Computed values

monoclinic HfO₂, F-Nb pair (F_{O}–Nb_{Hf}), ground-state configuration in each charge state; r2SCAN meta-GGA (remark: not checked against measurements); charge-state transition level (+/0) referenced to the VBM: 3.35 eV; pressure coefficient of the energy separation from the VBM up to the (+1/0) level: 25 meV/GPa; rate of change with pressure of E_C − E_T for the (+1/0) level: -19 meV/GPa
Mo (space group Im3̄m, no. 229), Sb solute atom at the (110) surface, unreconstructed vicinal (5 4 1̄) surface, steps along [11̄1], terrace width 11.5 Å, one Sb per 8.1 Å of step length, relative to Sb substituting for a surface-layer Mo atom at the terrace center; DFT (PBEsol) (remark: not checked against measurements; the guest largely left this site as it relaxed); relative energy of the solute on a first-layer Mo lattice site at the base of the step: 1.38 eV
O vacancy with 2 added H atoms near the amorphous ZrO₂/amorphous Al₂O₃ interface, 0.1 Å into the a-Al₂O₃ from interface 1; HSE06 hybrid DFT (remark: one site in one model); net spin moment, q = -1: 1 μ_B; Hirshfeld spin population of the most spin-polarized atom, Zr, charge state -1: 0.47 μ_B
CH₂CH(CH₂)NH on the Al-terminated (100) surface of NiAl; RPBE//rev-vdW-DF2 (remark: the same calculation in rev-vdW-DF2 missed its lab check); reaction energy to form it from the gases CH₄, NH₃ and H₂: 1.56 eV
the reaction ZrBr4(g) + 2 SiCl4(g) + 6 H2(g) → ZrSi2(s) + 4 HBr(g) + 8 HCl(g); RPBE//rev-vdW-DF2 (remark: this method missed its lab check, putting depositions too far uphill); electronic energy of reaction: 9.14 eV; Gibbs free energy change at 200 °C for gaseous reactants and products each at 1 bar: 6.85 eV; Gibbs free energy change at 300 °C for gaseous reactants and products each at 1 bar: 6.38 eV; Gibbs free energy change at 400 °C for gaseous reactants and products each at 1 bar: 5.92 eV
gaseous GaC13H29N2O2, the monomer of Ga2(C12H26N2O2)2(Me)2 (C12H26N2O2 has SMILES CN(C)CCN(CC(C)(C)[O-])CC(C)(C)[O-]), from the crystal with space group P21/c, 2 formula units per primitive cell, hypothetical packing copied from the Al analogue; rev-vdW-DF2; permanent dipole moment: 5.11 D
atomic N adsorbed on fluorinated anatase TiO2(001), with 4.7 terminal F per nm², adsorbate loading of 0.78 per nm²; rev-vdW-DF2//r²SCAN+rVV10 (remark: not checked against measurements; the real surface's reconstruction is left out; a bond of the surface opens); binding energy to the surface (negative if bound): -2.16 eV; adsorption energy referenced to half a gas-phase N₂ molecule: 3.00 eV
F on N's site with added H near the interface of Si3N4 on the polar faces of GaN, Ga-face GaN(0001)/Si₃N₄, interface no. 1, 1.2 Å on the GaN side; r2SCAN meta-GGA (remark: one site in one model; its depth differs with its charge; not checked against measurements); binding energy of H relative to an interstitial H 4.9 Å into the GaN, E_F at the VBM of GaN (positive = bound): 0.32 eV; binding energy (positive if bound) relative to interstitial H 4.9 Å into the GaN, Fermi level at mid-gap of GaN: 0.32 eV
Si2N2O (space group Cmc21), Al on Si's site next to Al on Si's site, charge 0, spin 1, about C1 symmetry, nucleus: O with 2 Si at 1.61 to 1.64 Å, 4.54 Å from the atom with the most spin; HSE06 hybrid DFT; isotropic ¹⁷O HFCC: -4.98 MHz; A_dip(¹⁷O) (A∥ = A_iso + 2A_dip): -2.25 MHz; eQV_zz/h at the ¹⁷O nucleus: -5.17 MHz; quadrupolar asymmetry parameter η_Q: 0.22; integrated spin magnetization in the atom's Voronoi volume: 0.023 electrons; s contribution to the site's PAW-sphere spin magnetisation: 0.001 electrons
ZrHfO₄ (space group Pc, no. 7), N-Y pair (N_{O}–Y_{Hf}), polar orthorhombic phase, Hf and Zr in alternate (001) planes, charge +3, spin 1/2, on the O site with 2 Hf and 1 Zr at a mean 2.11 Å, about C1 symmetry, nucleus: Y with 7 O at 2.09 to 2.77 Å and 1 N at 2.34 Å, part of the defect, 2.34 Å from the atom with the most spin; HSE06 hybrid DFT (remark: the isotropic part lacks core polarization); ⁸⁹Y isotropic hyperfine coupling constant: -3.63 MHz; anisotropic ⁸⁹Y hyperfine parameter b (A∥ = a + 2b): -3.18 MHz
orthorhombic Sb₂S₃, I incorporated on the S sublattice, Wyckoff 4c, CN = 3 (Sb), d_avg = 2.63 Å; HSE06 hybrid DFT; shortest I–Sb bond length, q = +1: 3.02 Å; off-centre displacement of the I atom at charge +1: 0.36 Å; shortest I–Sb bond length, q = -1: 3.07 Å; off-centre displacement of the I atom at charge -1: 0.37 Å
cleavage of the Si(OH)-Si back bond (the Si-Si bond) by aqueous HF₂⁻ and NH₄⁺ at a corner of a ten-atom Si cluster capped with H, representing a Si(111) face, with 3 extra water molecules treated explicitly, 1 mol L⁻¹ preassembled etchant, via an associative pathway; ωB97M-V/SMD//B3LYP-D4 (remark: this method missed its lab check); G(reactant complex) − G(separated reactants) at 25 °C: 17.8 kJ mol⁻¹; Gibbs free energy of the first transition state (Si-F bond formation) relative to the separated reactants at 25 °C: 53.4 kJ mol⁻¹; Gibbs free energy of the first intermediate (adduct) relative to the separated reactants at 25 °C: 43.8 kJ mol⁻¹; ΔG of the second intermediate vs. separated reactants (bond broken, new group bound to the center, 25 °C): 56.7 kJ mol⁻¹; ΔG‡ of TS3 (step with 2 H transfers) with respect to the separated reactants at 25 °C: 75.5 kJ mol⁻¹; G(product complex) − G(separated reactants) at 25 °C: -63.1 kJ mol⁻¹
Pt on Si's site near the interface of pseudomorphic Si0.75Ge0.25 on Si(001), Si side of interface 1, 1.9 Å in, site bound to 4 Si; r2SCAN meta-GGA (remark: one site in one model; shallow levels aren't counted); thermodynamically stable charge state for E_F at the Si₀.₇₅Ge₀.₂₅ valence band maximum: 0.00 e; favored charge state under n-type-limit conditions, E_F = E_C of Si₀.₇₅Ge₀.₂₅: -1 e
Al (space group Fm-3m), randomly placed Rh atoms on Al sites, 2.9 per 100 lattice sites; r²SCAN on PBEsol geometries; N(E_F): 0.35 states/(eV atom)
the transition state for diffusion of H into the stepped Ru(10-15) surface, the most weakly bound atom of an adsorbed layer of 9.9 H atoms/nm² (10 per cell), with the others left on the surface, between its most stable site on the surface and that up to 2.15 Å deep; rev-vdW-DF2; largest H-induced displacement of a host atom (all H atoms in the cell combined): 0.14 Å; energy needed to deform the host lattice to accommodate all H atoms in the cell: 0.48 eV
decomposition of chemisorbed or physisorbed CH₃CH(CH₃)O to surface-bound CH₃CHCH₃ and O on Si/Ti-terminated Ti₅Si₃(0001); harmonic transition-state theory on RPBE//rev-vdW-DF2 (remark: the program warned about an electronic state); log10 of the forward rate constant in s⁻¹ at 200 °C: 8.3; log10 of the forward rate constant in s⁻¹ at 300 °C: 9.4; log10 of the forward rate constant in s⁻¹ at 400 °C: 10.1